Formula; Space group; Method; Remark; Longitudinal wave velocity of the polycrystalline aggregate [km s⁻¹]; Isotropic aggregate VS [km s⁻¹]; θD from the mean sound velocity [K]
Ba2TlInSb2; Cm; GGA-PBEsol; -; 2.974; 1.681; 167.5
Hf2Nb3Mo; Cmmm; GGA-PBEsol; -; 4.474; 2.109; 267.9
La2ZnGe; Fm-3m; SevenNet-l3i5 (machine-learned potential); -; 3.549; 1.685; 189.7
GaAl3As2PSb; Cm; PET-OMat-S (machine-learned potential); -; 5.383; 3.090; 352.2
Hf3VC4; Pm-3m; PET-OMAD-S (machine-learned potential); -; 6.287; 3.750; 548.6
Ti8CN; Fm-3m; GGA-PBEsol; -; 7.568; 4.125; 564.1
K2LiSb; F-43m; GGA-PBEsol; doubtful: the cell is unstable against strain in DFT; 3.019; 1.301; 141.5
Mg2Cd2Se3S; Pmm2; GGA-PBEsol; -; 4.742; 2.665; 321.6
ScCu4In; F-43m; r²SCAN; -; 5.207; 2.902; 395.2
La4Se3SCl4; Pm; GGA-PBEsol; -; 4.559; 2.445; 282.1
Ba3Ca3Bi2SbH3; R32; GGA-PBEsol; -; 3.259; 1.770; 193.7
Cd2BeZnS2Se2; Pm; GGA-PBEsol; -; 4.463; 2.259; 269.5